{"compound": "gaseous LaBr2(NH2)⁺", "system": "doublet, cation of: amidodibromolanthanum", "method": "ωB97X-D3(BJ)", "shortest central atom–ligand distance d(La–Br) [Å]": 2.648, "maximum La–Br distance (central atom to ligand) [Å]": 2.690, "interatomic distance d(La-N) [Å]": 2.491, "Br–La–Br interatomic angle [degrees]": 109, "minimum Br-La-N angle [degrees]": 69, "widest Br–La–N angle [degrees]": 98}